Simulation summary

When the (101) surface of MoZrSi (Pnma) (outermost layer ZrSi, subsurface Zr) is calculated with DFT (r2SCAN), the outward displacement of the outermost Zr atoms relative to the slab centre is -0.15 angstrom and the outward displacement of the outermost Si atoms relative to the slab centre is -0.01 angstrom.

We ran DFT (r2SCAN) on the (10-1) surface of Hf6C5 (C2/m) (outermost layer Hf6C5, subsurface Hf6C5) and found that its outward displacement of the outermost Hf atoms relative to the slab centre is -0.08 angstrom and its outward displacement of the outermost C atoms relative to the slab centre is 0.00 angstrom.

When the (001) surface of Na2S2O6·2H2O (Pnma) (outermost layer 2 H, subsurface O) is calculated with DFT (r2SCAN), the outward displacement of the outermost H atoms relative to the slab centre is 0.17 angstrom.

We ran r2SCAN+rVV10 on the (001) surface of GaAuMg2Se4 (I-42m) (outermost layer half a plane of Mg, subsurface 2 Se) and found that its outward displacement of the outermost Mg atoms relative to the slab centre is -2.20 angstrom.

When the (001) surface of InBiTe (Pnma) (outermost layer Te, subsurface Bi, In and Te) is calculated with r2SCAN+rVV10, the outward displacement of the outermost Te atoms relative to the slab centre is 0.09 angstrom.

When the (311) surface of In3S4 (Fd-3m) (outermost layer half a plane of In, subsurface 3 S) is calculated with DFT (r2SCAN), the outward displacement of the outermost In atoms relative to the slab centre is 0.13 angstrom.

When the (10-10) surface of AuBaSb (P63/mmc) (outermost layer half a plane of Ba, subsurface AuSb) is calculated with r2SCAN+rVV10, the outward displacement of the outermost Ba atoms relative to the slab centre is -0.23 angstrom.

We ran DFT (r2SCAN) on the (11-20) surface of Mo6SmS8 (R-3) (outermost layer half a plane of S, subsurface half a plane of S and Mo) and found that its outward displacement of the outermost S atoms relative to the slab centre is 0.08 angstrom.

When the (100) surface of Ti3Y2Si4 (P21/c) (outermost layer Si, subsurface Y) is calculated with DFT (r2SCAN), the outward displacement of the outermost Si atoms relative to the slab centre is -0.13 angstrom.

When the (001) surface of PbMgEu (Pnma) (outermost layer Eu, subsurface Pb) is calculated with DFT (r2SCAN), the outward displacement of the outermost Eu atoms relative to the slab centre is -0.10 angstrom.

We ran DFT (r2SCAN) on the (010) surface of HgNaPO4 (Cmcm) (outermost layer half a plane of O, subsurface Hg) and found that its outward displacement of the outermost O atoms relative to the slab centre is -0.03 angstrom.

When the (102) surface of CuEuTeF (P4/nmm) (outermost layer CuF, subsurface Te) is calculated with DFT (r2SCAN), the outward displacement of the outermost Cu atoms relative to the slab centre is -0.72 angstrom and the outward displacement of the outermost F atoms relative to the slab centre is -0.12 angstrom.